First-principles data

| formula | symmetry | case | theory | remark | result |
|---|---|---|---|---|---|
| orthorhombic V₃Al | Cmcm | - | vdW-DF-cx | doubtful: it includes the strain energy of another functional's geometry | heat of formation -0.14 eV/atom |
| orthorhombic Ba₂CdAs₂ | Ibam | +3% shear deformation between [001] and [010] | DFT-HSE06 | - | calculated band gap E_g 1.30 eV |
| CoGe2 | Cmce | +1% uniaxial strain along [100] | DFT-r2SCAN | - | distance from cobalt to the furthest atom in its first coordination sphere 2.546 Å; average lateral strain -0.251 % |
| TaV2Mo3 | I4/mmm | on the lattice of TaNb2Mo3 | DFT-HSE06 | - | density of states within about 0.4 eV of the Fermi energy 0.795 states/eV per atom |